Calculated properties

Calculations on n-type conduction in O6TeY2 (P2_12_12_1) with HSE06 + spin-orbit coupling yield a S (600 K, doping 1e+21 cm⁻³) of -25 μV/K.

With HSE06 + spin-orbit coupling, we obtain for n-type conduction in tin selenide Sn5Se7 (C2/m) a S (600 K, doping 1e+18 cm⁻³) of 2 μV/K, a S (600 K, doping 1e+19 cm⁻³) of 1 μV/K and a S (600 K, doping 1e+20 cm⁻³) of -6 μV/K.

Calculations on n-type conduction in zinc sulfide ZnS (P6_3mc) with HSE06 + spin-orbit coupling yield a S (600 K, doping 1e+18 cm⁻³) of -378 μV/K, a S (600 K, doping 1e+19 cm⁻³) of -190 μV/K and a S (600 K, doping 1e+20 cm⁻³) of -58 μV/K.

With HSE06 + spin-orbit coupling, we obtain for n-type conduction in LiO4SiY (P2_1/c) a S (600 K, doping 1e+21 cm⁻³) of -28 μV/K.

Calculations on holes in the valence band of AsBiSe2Te (R3m) with r2SCAN + spin-orbit coupling (remark: The undoped crystal's own electrons and holes change the coefficient by 10 μV/K or more up to 10¹⁸ per cm³ at 300 K, up to 10¹⁹ at 600 K and up to 10²⁰ at 900 K, and the second set's often at heavier doping and lower temperature too. Those values, of which some even have their sign reversed, hang on the gap, and on giving electrons and holes the same relaxation time. r2SCAN usually makes a gap too narrow. HSE06 gives these bands a gap of 0.24 eV) yield a S (600 K, doping 1e+18 cm⁻³) of -4 μV/K.

With HSE06 + spin-orbit coupling, we obtain for n-type conduction in Mg2STe (I-42d) a S (600 K, doping 1e+18 cm⁻³) of -414 μV/K, a S (600 K, doping 1e+19 cm⁻³) of -232 μV/K and a S (600 K, doping 1e+20 cm⁻³) of -133 μV/K.

With HSE06 + spin-orbit coupling, we obtain for holes in the valence band of cesium rhenium fluoride CsReF8 (P4/nmm) (remark: The holes are so heavy that they may hop rather than move in bands, which the calculation assumes) a S (600 K, doping 1e+18 cm⁻³) of 838 μV/K, a S (600 K, doping 1e+19 cm⁻³) of 640 μV/K, a S (600 K, doping 1e+20 cm⁻³) of 441 μV/K and a S (600 K, doping 1e+21 cm⁻³) of 237 μV/K.

Calculations on n-type conduction in barium aluminum telluride Ba2AlTe4 (P2_1/m) with r2SCAN + spin-orbit coupling (remark: The undoped crystal's own electrons and holes change the coefficient by 10 μV/K or more up to 10²¹ per cm³ at 300 K, up to 10²¹ at 600 K and up to 10²¹ at 900 K, and the second set's often at heavier doping and lower temperature too. Those values, of which some even have their sign reversed, hang on the overlap, and on giving electrons and holes the same relaxation time. r2SCAN can close a real gap. HSE06 gives these bands no gap) yield a S (600 K, doping 1e+20 cm⁻³) of 0 μV/K.

Calculations on n-type conduction in C4H2KN3O (P2_1/c) with HSE06 + spin-orbit coupling (remark: The electrons are so heavy that they may hop rather than move in bands, which the calculation assumes) yield a S (600 K, doping 1e+18 cm⁻³) of -762 μV/K, a S (600 K, doping 1e+19 cm⁻³) of -564 μV/K, a S (600 K, doping 1e+20 cm⁻³) of -365 μV/K and a S (600 K, doping 1e+21 cm⁻³) of -161 μV/K.

With HSE06 + spin-orbit coupling, we obtain for n-type conduction in zirconium bromide ZrBr (R-3m) a S (600 K, doping 1e+19 cm⁻³) of 5 μV/K.

Calculations on holes in the valence band of F2S3SnSr2 (Pnma) with HSE06 + spin-orbit coupling yield a S (600 K, doping 1e+18 cm⁻³) of 718 μV/K, a S (600 K, doping 1e+19 cm⁻³) of 520 μV/K, a S (600 K, doping 1e+20 cm⁻³) of 325 μV/K and a S (600 K, doping 1e+21 cm⁻³) of 154 μV/K.

With HSE06 + spin-orbit coupling, we obtain for holes in the valence band of mercury cadmium selenide HgCdSe2 (P3m1) a S (600 K, doping 1e+18 cm⁻³) of 492 μV/K, a S (600 K, doping 1e+19 cm⁻³) of 385 μV/K, a S (600 K, doping 1e+20 cm⁻³) of 203 μV/K and a S (600 K, doping 1e+21 cm⁻³) of 77 μV/K.

With r2SCAN + spin-orbit coupling, we obtain for n-type conduction in As2S2Se (P2_1/c) a S (600 K, doping 1e+21 cm⁻³) of -39 μV/K.

Calculations on n-type conduction in thallium beryllium fluoride TlBe2F5 (C2/c) with r2SCAN + spin-orbit coupling yield a S (600 K, doping 1e+21 cm⁻³) of -48 μV/K.

With HSE06 + spin-orbit coupling, we obtain for holes in Cu2MgSnSe4 (P-42m) a S (600 K, doping 1e+18 cm⁻³) of 149 μV/K, a S (600 K, doping 1e+19 cm⁻³) of 418 μV/K, a S (600 K, doping 1e+20 cm⁻³) of 244 μV/K and a S (600 K, doping 1e+21 cm⁻³) of 111 μV/K.

With hybrid DFT (HSE06), we obtain for n-type conduction in enstatite (MgO3Si) a S (600 K, doping 1e+18 cm⁻³) of -476 μV/K, a S (600 K, doping 1e+19 cm⁻³) of -282 μV/K and a S (600 K, doping 1e+20 cm⁻³) of -112 μV/K.

With r2SCAN + spin-orbit coupling, we obtain for n-type conduction in BaMg3Sn2 intermetallic (C2/m) (remark: The undoped crystal's own electrons and holes change the coefficient by 10 μV/K or more up to 10²¹ per cm³ at 300 K, up to 10²¹ at 600 K and up to 10²¹ at 900 K, and the second set's often at heavier doping and lower temperature too. Those values, of which some even have their sign reversed, hang on the overlap, and on giving electrons and holes the same relaxation time. r2SCAN can close a real gap. HSE06 gives these bands no gap) a S (600 K, doping 1e+18 cm⁻³) of 19 μV/K, a S (600 K, doping 1e+19 cm⁻³) of 19 μV/K, a S (600 K, doping 1e+20 cm⁻³) of 18 μV/K and a S (600 K, doping 1e+21 cm⁻³) of -2 μV/K.

Calculations on holes in the valence band of zirconium arsenide ZrAs2 (Pnma) with HSE06 + spin-orbit coupling yield a S (600 K, doping 1e+20 cm⁻³) of -3 μV/K.

Calculations on holes in the valence band of platinum sulfide Pt2S3 (R-3m) with HSE06 + spin-orbit coupling yield a S (600 K, doping 1e+21 cm⁻³) of 7 μV/K.

Calculations on holes in the valence band of barium strontium bismuth oxide Ba3SrBi2O9 (P-3m1) with HSE06 + spin-orbit coupling yield a S (600 K, doping 1e+18 cm⁻³) of 832 μV/K, a S (600 K, doping 1e+19 cm⁻³) of 633 μV/K, a S (600 K, doping 1e+20 cm⁻³) of 435 μV/K and a S (600 K, doping 1e+21 cm⁻³) of 240 μV/K.

Calculations on holes in the valence band of orthorhombic inverse perovskite OSiSr3 with r2SCAN + spin-orbit coupling (remark: The undoped crystal's own electrons and holes change the coefficient by 10 μV/K or more up to 10¹⁸ per cm³ at 600 K and up to 10¹⁹ at 900 K, and the second set's often at heavier doping and lower temperature too. Those values hang on the gap, and on giving electrons and holes the same relaxation time. r2SCAN usually makes a gap too narrow. HSE06 gives these bands a gap of 0.71 eV) yield a S (600 K, doping 1e+21 cm⁻³) of 53 μV/K.

With HSE06 + spin-orbit coupling, we obtain for n-type conduction in lead bismuth telluride PbBi4Te7 (P-3m1) a S (600 K, doping 1e+18 cm⁻³) of 4 μV/K.

With HSE06 + spin-orbit coupling, we obtain for n-type conduction in AgO8S2Sc (C2/m) a S (600 K, doping 1e+18 cm⁻³) of -746 μV/K, a S (600 K, doping 1e+19 cm⁻³) of -548 μV/K, a S (600 K, doping 1e+20 cm⁻³) of -351 μV/K and a S (600 K, doping 1e+21 cm⁻³) of -162 μV/K.

Calculations on holes in the valence band of bismuth indium oxide BiInO4 (P2/c) with HSE06 + spin-orbit coupling yield a S (600 K, doping 1e+18 cm⁻³) of 848 μV/K, a S (600 K, doping 1e+19 cm⁻³) of 649 μV/K, a S (600 K, doping 1e+20 cm⁻³) of 451 μV/K and a S (600 K, doping 1e+21 cm⁻³) of 257 μV/K.